Simulation summary

Q: What does r²SCAN give for Y6RhS5 (space group C2/m)?
A: The mean Y Bader volume is 15.3 Å³, the mean Rh Bader volume is 32.2 Å³ and the mean S Bader volume is 27.4 Å³.

Task: estimate the r²SCAN shifted to the HSE06 gap result for Bi2Si3O9 (space group P63/m, #176).
Answer: ordinary-ray index of refraction at a wavelength of 589 nm 1.87 and refractive index at 589 nm for light polarized along c 1.83

Task: estimate the r²SCAN+rVV10 result for RbNaAsS3 (space group C2/m, #12).
Answer: electron band mass 0.74 m₀

Q: What does r²SCAN give for W3CoB4 (space group Pmm2, #25)?
A: The second-order elastic constant C44 is 196 GPa, the second-order elastic constant C55 is 190 GPa and the second-order elastic constant C66 is 240 GPa.

Task: estimate the r²SCAN result for Y3Fe2B2N3 (space group I4/mmm, #139).
Answer: second-order elastic constant C11 295 GPa, second-order elastic constant C12 154 GPa, second-order elastic constant C13 65.2 GPa, second-order elastic constant C33 344 GPa, second-order elastic constant C44 114 GPa and second-order elastic constant C66 160 GPa

Task: estimate the r²SCAN+rVV10 result for TlInBr4 (space group P2/c, #13).
Answer: indium electric field gradient (Vzz) 1.59 ×10²¹ V/m², asymmetry parameter of the electric field gradient at In 0.29, modulus of the indium nuclear quadrupole coupling e²Qq/h 29.7 MHz and frequency of the uppermost In NQR line 4.91 MHz

Task: estimate the HSE result for C11H13N2O5PZn (space group P21, #4).
Answer: calculated Eg^dir 4.27 eV and calculated Eg^SOC 4.24 eV

Q: What does r²SCAN+rVV10 give for P15H (space group P-1, #2)?
A: The heat of formation is -0.01 eV atom⁻¹.

Task: estimate the r²SCAN+rVV10 result for CaSc2Se4 (space group P2/m, #10).
Answer: second-order elastic constant C46 8.5 GPa

Q: What does r²SCAN give for Cs2Zn2Si8O19 (space group C2, #5)?
A: The heat of formation is -2.78 eV atom⁻¹.

Task: estimate the r²SCAN result for KNa4Ag3F12 (space group Im-3, #204).
Answer: shear modulus 17.9 GPa, Young's modulus (Y) 47.3 GPa, Poisson's ratio 0.32, crystallographic density Dx 4.06 g cm⁻³, K 44.4 GPa and elastic anisotropy (universal index) 0.00

Task: estimate the r²SCAN result for MnPd6Au12 (space group R-3, #148).
Answer: manganese 3d density of states at the Fermi energy per eV per manganese atom 0.14, palladium 4d density of states at the Fermi energy per eV per palladium atom 0.25 and gold 5d density of states at the Fermi energy per eV per gold atom 0.081